DFT results

Q: What does r2SCAN give for nitrogen incorporated in place of oxygen in an amorphous oxide of In, Ga and Zn in the atomic ratio 1:1:4 (O site originally coordinated by Ga (1.82 Å) and two Zn (1.90 and 1.94 Å)) (remark: a learned potential made the glass; not checked against measurements, and a related check on crystals missed; a single hole may be bound too weakly; one site in one model)?
A: The transition level below conduction band (+1/0) is 0.86 eV, the transition level below conduction band (0/-1) is 0.22 eV, the transition level above valence band (+1/0) is 0.36 eV and the transition level above valence band (0/-1) is 1.00 eV.

Q: What does r2SCAN give for F occupying the oxygen site in underdense a-InGaZnO4 (ρ = 5.24 g cm⁻³) (on a fourfold-coordinated O site with Zn (2.02, 2.04 Å) and In (2.22, 2.23 Å) neighbors in the defect-free host) (remark: a learned potential made the glass; not checked against measurements; one site in one model; in a larger cell the conduction band may take its electrons)?
A: The transition level below conduction band (+1/-1) is -0.73 eV.

Task: estimate the HSE06 (relaxed in HSE06) result for interstitial O in a non-crystalline In-Ga-Zn mixed oxide (In:Ga:Zn = 2:3:1 by moles of metal) (at a site where it rests at charge 0 as a peroxide ion, with O bonded to Ga at 2.06 Å, Ga at 2.24 Å, In at 2.28 Å, and O bonded to In at 2.19 Å, In at 2.45 Å) (remark: a learned potential made the glass; not checked against measurements, and a related check on crystals missed; the RPA puts such levels lower in energy; one site in one model).
Answer: transition level below conduction band (0/-2) 0.70 eV

Q: What does HSE06 give for an interstitial O2 in amorphous InGaZnO_x (In:Ga:Zn = 1:3:6) (site next to a void, relaxing at q = 0 to triplet O2 with no O–metal bonds) (remark: a learned potential made the glass; not checked against measurements, and a related check on crystals missed; one site in one model)?
A: The transition level below conduction band (0/-2) is 0.57 eV, the transition level below conduction band (0/-1) is 0.57 eV and the transition level below conduction band (-1/-2) is 0.57 eV.

Task: estimate the HSE06 result for O-vacancy defect in an a-Ga-Zn-O film composition of Ga:Zn = 1:2 (atomic) (sample #4, 156 atoms) (remark: a learned potential made the glass; not checked against measurements; the RPA puts such levels lower in energy).
Answer: transition level below conduction band (+2/0, between each charge's most stable site) 0.07 eV

Q: What does HISS give for interstitial O in amorphous In-Ga-Zn oxide (In:Ga:Zn = 5:1:6) (at a site where it rests at charge 0 as a peroxide ion, with O bonded to Ga at 1.88 Å, Zn at 1.98 Å, and O bonded to Zn at 1.98 Å, Zn at 2.01 Å) (remark: a learned potential made the glass; not checked against measurements, and a related check on crystals missed; one site in one model; includes a lasting rearrangement of the glass)?
A: The transition level below conduction band (0/-2) is 1.05 eV and the transition level above valence band (0/-2) is 1.89 eV.

Task: estimate the r2SCAN result for a peroxide defect formed by hole self-trapping (charge state +2) in amorphous In-Ga-Zn-O (In:Ga:Zn = 3:1:2) (on atoms within a few Å of an O site at the top of the valence band, originally bonded to Zn at 1.95 Å, Zn at 2.00 Å, In at 2.08 Å, Zn at 2.39 Å) (remark: a learned potential made the glass; not checked against measurements, and a related check on crystals missed; one site in one model).
Answer: transition level below conduction band (+2/0) 0.80 eV and transition level above valence band (+2/0) 0.18 eV

Task: estimate the DD-PBE0 result for N_O in a-In2O3 (at the oxygen site with four indium nearest neighbours at 2.12, 2.12, 2.18 and 2.25 Å prior to defect formation) (remark: a learned potential made the glass; not checked against measurements, and a related check on crystals missed; a single hole may be bound too weakly; one site in one model).
Answer: transition level below conduction band (+1/0) 0.53 eV, transition level below conduction band (0/-1) 1.31 eV, transition level above valence band (+1/0) 2.13 eV and transition level above valence band (0/-1) 1.36 eV

Task: estimate the r2SCAN result for an O vacancy binding two H atoms in amorphous Ga-Zn-O (Ga:Zn = 2:1) (avg. over sites) (remark: a learned potential made the glass; not checked against measurements; the RPA puts such levels lower in energy).
Answer: transition level below conduction band (+2/0) -0.18 eV and transition level below conduction band (+2/0, after any downhill hop at each charge) -0.14 eV

Task: estimate the HSE06 (relaxed in HSE06) result for chlorine incorporated in place of oxygen in an amorphous oxide of In, Ga and Zn in the atomic ratio 1:4:1 (at an O position whose bonds measured 1.83 and 1.87 Å to Ga and 2.25 Å to In before the defect was introduced) (remark: a learned potential made the glass; not checked against measurements; one site in one model).
Answer: transition level below conduction band (+1/-1) -0.49 eV

Q: What does HSE06 (relaxed in HSE06) give for F on O's site in amorphous In-Ga oxide (In:Ga = 2:1) (at an O site originally bonded to Ga at 1.81 Å, In at 2.14 Å, In at 2.28 Å) (remark: a learned potential made the glass; not checked against measurements; one site in one model)?
A: The transition level below conduction band (+1/-1) is -1.53 eV.

Q: What does dielectric-dependent range-separated hybrid r2SCAN give for Sb-for-B substitution in a suspended h-BN monolayer (remark: the conduction band edge is a weakly bound state; such values missed their lab check)?
A: The transition level below conduction band (0/-1) is 0.91 eV.